Calculated properties

Compound  Space group  Functional  Remark  La3Y3Ta2O14–La3Y3Nb2O14 mixing energy (Pm endmembers as reference) [meV/atom]
La3Y3TaNbO14  P1  PBE  doubtful: it includes the strain energy of another functional's geometry  0.013